At the DFT-PBEsol level, the (11-20) surface of CaPdSeO6 (space group P312) (5.0 Å film) shows an ionisation energy of 6.60 eV. According to DFT-r2SCAN, the (100) surface of Sr2Ca2Bi2S (space group I4/mmm) (12.9 Å film) has an ionisation energy of 3.12 eV. At the DFT (LDA) level, the (010) surface of Mg3S2Se (space group Cc) (6.1 Å film) shows an ionisation energy of 6.11 eV. According to DFT-PBEsol, the (10-11) surface of hexagonal La2O3 (space group P-3m1) (8.9 Å film) has an ionisation energy of 2.36 eV. According to DFT-PBEsol, the LaSeO3F (010) surface (space group No. 2) (13.4 Å thick film) has an ionisation energy of 5.51 eV. At the DFT-HSE06 level, the (110) surface of LaAuSn (space group F-43m) (9.7 Å film) shows an ionisation energy of 3.52 eV. At the HISS+SOC level, the Sr2Ca2SbBiO (100) surface (space group No. 107) (9.5 Å thick film) shows an ionisation energy of 2.75 eV. According to DFT-HSE06, the (100) surface of SnTaO3 (space group C2) (7.7 Å film) has an ionisation energy of 5.91 eV.